DFT results

With vdW-DF, we obtain for a neutral In-on-Rh antisite in RhAg2In (P4/mmm) (32-atom cell, from the pure elements) (remark: doubtful: it includes the strain energy of another functional's geometry) a formation enthalpy of 2.45 eV.
With PBEsol, we obtain for the neutral copper vacancy (site 2 of 3) in MgCu9In2 (C2/m) (36-atom cell, chemical potentials of the pure elements) a formation enthalpy of 1.02 eV.
Calculations on a (001)-oriented surface of Y3Sc2 (C2/c) (8.3 Å thick film) with N12 yield a mean density of states in a window of roughly ±0.2 eV centred on EF of 2.137 states/eV per atom.
With r2SCAN, we obtain for a (010)-oriented surface of Sc3Zn4Al2 (C2/m) (6.5 Å thick film) a calculated band gap of 0.00 eV.
Calculations on Sc3IrO (R-3c) with PBEsol (remark: without LO-TO splitting) yield an ω_max(Γ) of 427 cm⁻¹.
Calculations on Ir substituting for Pt in B20 PtAl (P213) (1 in 16) with r2SCAN yield a substitutional energy of 0.69 eV.
Calculations on a tin dopant on a copper site in γ-TiCu (P4/nmm) (sublattice concentration 1/16) with HSE06 yield a mean density of states in a window of roughly ±0.4 eV centred on EF of 0.369 states/eV per atom.
With PBEsol, we obtain for Co5NiAl6 (P2/m) a mean atomic volume of 11.3 Å³ per atom.
Calculations on a (11-20)-oriented surface of Nb2Ru (P-3m1) (6.7 Å thick film) with vdW-DF2 (remark: doubtful) yield a mean density of states in a window of roughly ±0.2 eV centred on EF of 0.970 states/eV per atom.
With r2SCAN+SOC, we obtain for Cu substituting for Au in Ba2CaAu (P4/mmm) (1 in 8) a substitutional energy of 1.76 eV.
Calculations on HfTe2Cl2 (C2/m) with WC yield a mean density of states in a window of roughly ±0.2 eV centred on EF of 0.197 states/eV per atom.
Calculations on a silver dopant on a niobium site (5-fold site) in gamma-Nb4N3 (sublattice concentration 1/20) with PBEsol yield a substitutional energy of 3.55 eV.
With PBEsol, we obtain for a (11-20)-oriented surface of InAl3P2Sb2 (P3m1) (4.2 Å thick film) a calculated Eg^dir of 1.809 eV.
Calculations on a (11-20) film of CuO2Br (thickness ≈ 9 Å, indices referred to the ordered cell, Ni substituted for the outermost Cu) with r2SCAN (remark: doubtful) yield a work function Φ of 5.95 eV.
Calculations on a nickel dopant on a rhodium site (site 2 of 2) in NbRh (Pmma) (sublattice concentration 1/12) with r2SCAN yield a lattice constant a of 13.64 Å, a lattice constant b of 2.831 Å, a cell length c of 4.823 Å and a relative change in mean atomic volume of -0.789 %.
Calculations on HT-TiPtGe with BEEF-vdW (remark: doubtful: it includes the strain energy of another functional's geometry) yield a formation energy per atom of -0.72 eV/atom.